DFT results

InHfS₂ (R3m, #160)
functional: r2SCAN
Fermi-level density of states: 0.42 per eV per atom